Relaxed structures from a DFT study of the gas-phase reaction Ru(C2H5)Cp(CO)2 + Si(CH3)(OSiH3)3 → Ru(C2H5)(CH3)(CO)2 + Si(OSiH3)3(cyclo[CHCHCHCHCH]); second reactant: a molecular model of a methyl, surface modeled: a low-k organosilicate

They can include metastable forms and fragments. Learned potentials proposed many of the starting structures.

The reactants' complex (10 C, 22 H, 5 O, 1 Ru and 4 Si atoms, singlet), relaxed in ωB97X-D3(BJ):
42
pbc="F F F"
Ru 1.222 -1.284 -1.672
C 2.267 0.213 -0.575
H 1.491 0.815 -0.077
H 2.875 -0.225 0.234
C 3.158 1.115 -1.428
H 3.623 1.912 -0.82
H 3.976 0.549 -1.903
H 2.597 1.609 -2.237
C 0.039 0.387 -2.634
H 0.218 1.43 -2.379
C -0.862 -0.481 -1.959
H -1.508 -0.211 -1.127
C -0.779 -1.772 -2.593
H -1.355 -2.654 -2.318
C 0.182 -1.693 -3.631
H 0.472 -2.502 -4.3
C 0.708 -0.351 -3.65
H 1.446 0.04 -4.349
C 2.885 -2.05 -2.011
O 3.91 -2.513 -2.241
C 1.056 -2.22 -0.074
O 0.933 -2.8 0.91
C 0.513 0.101 2.901
H 0.841 0.971 3.489
H 0.388 -0.75 3.589
H 1.305 -0.152 2.182
Si -1.071 0.458 2.033
O -0.91 1.621 0.897
Si -0.126 3.045 0.686
H 0.19 3.207 -0.754
H -0.999 4.164 1.124
H 1.132 3.068 1.475
O -1.646 -0.848 1.244
Si -2.342 -2.285 1.617
H -3.772 -2.074 1.96
H -1.654 -2.919 2.769
H -2.247 -3.161 0.424
O -2.186 0.939 3.127
Si -3.659 1.662 3.033
H -4.465 1.05 1.945
H -3.497 3.113 2.759
H -4.35 1.475 4.332
